Simulation summary

At the r2SCAN meta-GGA level, CaLa$_{2}$Ni$_{8}$Pt intermetallic (R-3m) shows a volume per atom of 15.4 Å³ per atom.